Calculated properties

Q: What does PBEsol give for YRhC2 in Amm2 (remark: doubtful)?
A: The mean Fermi velocity is 3.534 10⁵ m/s.

Task: estimate the AM05 result for HfAu2Cu in No. 123 (in the unit cell of TaAu2Cu) (remark: doubtful).
Answer: mean Fermi velocity 6.432 10⁵ m/s

Q: What does MS1 give for ordered Ba0.75Ca0.25 in No. 65 (remark: doubtful)?
A: The mean Fermi velocity is 2.318 10⁵ m/s.

Task: estimate the r2SCAN+rVV10 result for BaPd2Ge in R-3m (remark: doubtful).
Answer: mean Fermi velocity 5.866 10⁵ m/s